{"formula": "Sr2Pt2Zn", "sg": "C2/c, monoclinic", "xc": "DFT-r2SCAN", "Pt 5d orbital occupancy per atom": 9.4, "normalized first moment of the occupied Pt 5d projected density of states about EF [eV]": -3.04, "Zn 3d orbital occupancy per atom": 10, "normalized first moment of the occupied Zn 3d projected density of states about EF [eV]": -7.24}
{"formula": "Bi2(SO4)3", "sg": "R-3c", "xc": "DFT-r2SCAN", "Bi 6s orbital occupancy per atom": 1.9, "mean energy of the filled bismuth 6s states measured from the valence band edge [eV]": -8.02, "Bi 6p orbital occupancy per atom": 1.1, "mean energy of the filled bismuth 6p states measured from the valence band edge [eV]": -5.96, "S 3p orbital occupancy per atom": 1.2, "mean energy of the filled sulfur 3p states measured from the valence band edge [eV]": -6.31}
{"formula": "Pr3ReO7", "sg": "Cmcm", "xc": "DFT-r2SCAN", "Pr 5d orbital occupancy per atom": 1.2, "mean energy of the filled praseodymium 5d states measured from the valence band edge [eV]": -4.34, "Re 5d orbital occupancy per atom": 4.3, "mean energy of the filled rhenium 5d states measured from the valence band edge [eV]": -4.71, "O 2p orbital occupancy per atom": 4.9, "mean energy of the filled oxygen 2p states measured from the valence band edge [eV]": -4.01}
{"formula": "LaRuRhAs2", "sg": "I-4m2", "xc": "DFT-r2SCAN", "Rh 4d orbital occupancy per atom": 8.2, "normalized first moment of the occupied Rh 4d projected density of states about EF [eV]": -3.28, "As 4s orbital occupancy per atom": 1.5, "normalized first moment of the occupied As 4s projected density of states about EF [eV]": -12.17, "As 4p orbital occupancy per atom": 3.4, "normalized first moment of the occupied As 4p projected density of states about EF [eV]": -4.51}
{"formula": "K2Bi8S13", "sg": "C2/m, monoclinic", "xc": "r2SCAN+rVV10", "K 3p orbital occupancy per atom": 6.0, "mean energy of the filled potassium 3p states measured from the valence band edge [eV]": -13.12, "Bi 6s orbital occupancy per atom": 2.0, "mean energy of the filled bismuth 6s states measured from the valence band edge [eV]": -9.79, "Bi 6p orbital occupancy per atom": 2.2, "S 3p orbital occupancy per atom": 4.7}
{"formula": "GeF4", "sg": "I-43m, cubic", "xc": "r2SCAN+rVV10", "Ge 4s orbital occupancy per atom": 0.5, "mean energy of the filled germanium 4s states measured from the valence band edge [eV]": -5.74, "Ge 4p orbital occupancy per atom": 0.7, "mean energy of the filled germanium 4p states measured from the valence band edge [eV]": -2.89, "F 2p orbital occupancy per atom": 5.5, "mean energy of the filled fluorine 2p states measured from the valence band edge [eV]": -1.32}
{"formula": "SrZnSbF", "sg": "P4/nmm", "xc": "DFT-r2SCAN", "Zn 3d orbital occupancy per atom": 10, "mean energy of the filled zinc 3d states measured from the valence band edge [eV]": -7.62, "Sb 5s orbital occupancy per atom": 1.8, "mean energy of the filled antimony 5s states measured from the valence band edge [eV]": -9.36, "Sb 5p orbital occupancy per atom": 4.7, "mean energy of the filled antimony 5p states measured from the valence band edge [eV]": -2.50}
{"formula": "Fe3Co5", "sg": "R-3m, rhombohedral", "xc": "DFT-r2SCAN", "Fe 3d orbital occupancy per atom": 6.7, "normalized first moment of the occupied Fe 3d projected density of states about EF [eV]": -3.41, "Co 3d orbital occupancy per atom": 7.7, "normalized first moment of the occupied Co 3d projected density of states about EF [eV]": -3.11}
{"formula": "Sr2PtAl", "sg": "R3m", "xc": "r2SCAN+rVV10", "Pt 5d orbital occupancy per atom": 9.3, "normalized first moment of the occupied Pt 5d projected density of states about EF [eV]": -3.57, "Al 3p orbital occupancy per atom": 2.5, "normalized first moment of the occupied Al 3p projected density of states about EF [eV]": -2.59}
{"formula": "HfZrSnC", "sg": "P63mc", "xc": "DFT-r2SCAN", "Hf 5d orbital occupancy per atom": 3.0, "Zr 4d orbital occupancy per atom": 3.0, "normalized first moment of the occupied Zr 4d projected density of states about EF [eV]": -2.86, "Sn 5s orbital occupancy per atom": 1.4, "normalized first moment of the occupied Sn 5s projected density of states about EF [eV]": -7.77, "Sn 5p orbital occupancy per atom": 2.8}
{"formula": "TlGa(SeO4)2", "sg": "C2/m, monoclinic", "xc": "DFT-r2SCAN", "Ga 4p orbital occupancy per atom": 0.8, "mean energy of the filled gallium 4p states measured from the valence band edge [eV]": -5.41, "Se 4p orbital occupancy per atom": 1.4, "mean energy of the filled selenium 4p states measured from the valence band edge [eV]": -5.51, "O 2p orbital occupancy per atom": 4.8, "mean energy of the filled oxygen 2p states measured from the valence band edge [eV]": -2.40}
{"formula": "Zr3TiN", "sg": "Pm-3m, cubic", "xc": "DFT-r2SCAN", "Zr 4d orbital occupancy per atom": 2.9, "normalized first moment of the occupied Zr 4d projected density of states about EF [eV]": -1.74, "Ti 3d orbital occupancy per atom": 2.7, "normalized first moment of the occupied Ti 3d projected density of states about EF [eV]": -0.91, "N 2p orbital occupancy per atom": 4.1, "normalized first moment of the occupied N 2p projected density of states about EF [eV]": -4.64}
{"formula": "LaMg5", "sg": "P6/mmm", "xc": "DFT-r2SCAN", "La 5d orbital occupancy per atom": 2.9, "normalized first moment of the occupied La 5d projected density of states about EF [eV]": -1.23, "La 4f orbital occupancy per atom": 0.1, "normalized first moment of the occupied La 4f projected density of states about EF [eV]": -0.80}
{"formula": "KSbF5", "sg": "Cm, monoclinic", "xc": "DFT-r2SCAN", "F 2p orbital occupancy per atom": 5.6, "mean energy of the filled fluorine 2p states measured from the valence band edge [eV]": -3.51}
{"formula": "NiMnVS4", "sg": "Imma, orthorhombic", "xc": "DFT-r2SCAN", "Ni 3d orbital occupancy per atom": 8.6, "normalized first moment of the occupied Ni 3d projected density of states about EF [eV]": -2.17, "Mn 3d orbital occupancy per atom": 5.3, "normalized first moment of the occupied Mn 3d projected density of states about EF [eV]": -3.50, "V 3d orbital occupancy per atom": 3.7, "normalized first moment of the occupied V 3d projected density of states about EF [eV]": -2.18}
{"formula": "C24H22Cl6N6O4Zn", "sg": "C2, monoclinic", "xc": "r2SCAN+rVV10", "Zn 3d orbital occupancy per atom": 10, "mean energy of the filled zinc 3d states measured from the valence band edge [eV]": -4.47, "C 2p orbital occupancy per atom": 2.7, "mean energy of the filled carbon 2p states measured from the valence band edge [eV]": -4.82, "O 2p orbital occupancy per atom": 4.5, "mean energy of the filled oxygen 2p states measured from the valence band edge [eV]": -3.43}
{"formula": "Sr2Pd4CuSi3", "sg": "P-4m2", "xc": "DFT-r2SCAN", "Pd 4d orbital occupancy per atom": 9.4, "normalized first moment of the occupied Pd 4d projected density of states about EF [eV]": -3.71, "Cu 3d orbital occupancy per atom": 9.8, "normalized first moment of the occupied Cu 3d projected density of states about EF [eV]": -2.54, "Si 3p orbital occupancy per atom": 3.1, "normalized first moment of the occupied Si 3p projected density of states about EF [eV]": -3.09}
{"formula": "Cu3CdFe4O12", "sg": "Im-3", "xc": "r2SCAN+U", "Cu 3d orbital occupancy per atom": 9.1, "normalized first moment of the occupied Cu 3d projected density of states about EF [eV]": -4.30, "Cd 4d orbital occupancy per atom": 10, "normalized first moment of the occupied Cd 4d projected density of states about EF [eV]": -7.41, "Fe 3d orbital occupancy per atom": 5.6, "normalized first moment of the occupied Fe 3d projected density of states about EF [eV]": -5.98}
{"formula": "YZrGa", "sg": "P4/nmm", "xc": "DFT-r2SCAN", "Ga 4p orbital occupancy per atom": 2.6, "normalized first moment of the occupied Ga 4p projected density of states about EF [eV]": -1.54}
{"formula": "CaFeAl3", "sg": "Pm-3m, cubic", "xc": "DFT-r2SCAN", "Fe 3d orbital occupancy per atom": 7.3, "normalized first moment of the occupied Fe 3d projected density of states about EF [eV]": -2.05, "Al 3p orbital occupancy per atom": 2.3, "normalized first moment of the occupied Al 3p projected density of states about EF [eV]": -2.91}
{"formula": "Rb2NpW3O12", "sg": "R-3m", "xc": "r2SCAN+U", "Rb 4p orbital occupancy per atom": 6.0, "mean energy of the filled rubidium 4p states measured from the valence band edge [eV]": -10.67, "Np 6d orbital occupancy per atom": 1.4, "mean energy of the filled neptunium 6d states measured from the valence band edge [eV]": -4.13, "Np 5f orbital occupancy per atom": 3.7, "mean energy of the filled neptunium 5f states measured from the valence band edge [eV]": -0.91}
{"formula": "Li2Rh", "sg": "P6/mmm, hexagonal", "xc": "DFT-r2SCAN", "Rh 4d orbital occupancy per atom": 8.6, "normalized first moment of the occupied Rh 4d projected density of states about EF [eV]": -2.11}
{"formula": "TaPd12In3", "sg": "P4/mmm", "xc": "DFT-r2SCAN", "In 5p orbital occupancy per atom": 1.9, "normalized first moment of the occupied In 5p projected density of states about EF [eV]": -3.63}
{"formula": "CaYPd2", "sg": "P4/mmm, tetragonal", "xc": "DFT-r2SCAN", "Y 4d orbital occupancy per atom": 2.0, "normalized first moment of the occupied Y 4d projected density of states about EF [eV]": -2.52, "Pd 4d orbital occupancy per atom": 9.5, "normalized first moment of the occupied Pd 4d projected density of states about EF [eV]": -3.19}
{"formula": "Zr5CoRu4", "sg": "P4/mmm", "xc": "DFT-r2SCAN", "Zr 4d orbital occupancy per atom": 2.9, "normalized first moment of the occupied Zr 4d projected density of states about EF [eV]": -2.73, "Co 3d orbital occupancy per atom": 7.7, "normalized first moment of the occupied Co 3d projected density of states about EF [eV]": -2.36, "Ru 4d orbital occupancy per atom": 7.4, "normalized first moment of the occupied Ru 4d projected density of states about EF [eV]": -2.70}
{"formula": "CaCrP4O12", "sg": "C2/c, monoclinic", "xc": "r2SCAN+U", "Cr 3d orbital occupancy per atom": 4.3, "mean energy of the filled chromium 3d states measured from the valence band edge [eV]": -1.89, "P 3p orbital occupancy per atom": 0.9, "mean energy of the filled phosphorus 3p states measured from the valence band edge [eV]": -7.96, "O 2p orbital occupancy per atom": 4.8, "mean energy of the filled oxygen 2p states measured from the valence band edge [eV]": -5.88}
{"formula": "La2Cu2Sn3", "sg": "Cmcm", "xc": "DFT-r2SCAN", "La 5d orbital occupancy per atom": 2.3, "normalized first moment of the occupied La 5d projected density of states about EF [eV]": -2.38, "La 4f orbital occupancy per atom": 0.2, "normalized first moment of the occupied La 4f projected density of states about EF [eV]": -1.77, "Cu 3d orbital occupancy per atom": 9.8, "normalized first moment of the occupied Cu 3d projected density of states about EF [eV]": -3.15}
{"formula": "LaRhGa2", "sg": "P21/m, monoclinic", "xc": "DFT-r2SCAN", "Ga 4s orbital occupancy per atom": 1.1, "normalized first moment of the occupied Ga 4s projected density of states about EF [eV]": -6.68, "Ga 4p orbital occupancy per atom": 2.0, "normalized first moment of the occupied Ga 4p projected density of states about EF [eV]": -2.88}
{"formula": "AgMn2InSe4", "sg": "I-42m, tetragonal", "xc": "r2SCAN+rVV10", "Ag 4d orbital occupancy per atom": 9.8, "mean energy of the filled silver 4d states measured from the valence band edge [eV]": -2.92, "Mn 3d orbital occupancy per atom": 5.3, "mean energy of the filled manganese 3d states measured from the valence band edge [eV]": -2.49, "In 5s orbital occupancy per atom": 1.0, "mean energy of the filled indium 5s states measured from the valence band edge [eV]": -6.28}
{"formula": "La2Rh4Ge3As", "sg": "P-4m2, tetragonal", "xc": "DFT-r2SCAN", "As 4p orbital occupancy per atom": 3.4, "normalized first moment of the occupied As 4p projected density of states about EF [eV]": -4.12}
{"formula": "PbInSe2Br", "sg": "P21/m", "xc": "r2SCAN+rVV10", "Se 4p orbital occupancy per atom": 4.5, "mean energy of the filled selenium 4p states measured from the valence band edge [eV]": -1.98, "Br 4p orbital occupancy per atom": 5.4, "mean energy of the filled bromine 4p states measured from the valence band edge [eV]": -2.44}
{"formula": "PdAuTe4", "sg": "C2/m", "xc": "r2SCAN+rVV10", "Te 5p orbital occupancy per atom": 4.1, "normalized first moment of the occupied Te 5p projected density of states about EF [eV]": -3.51}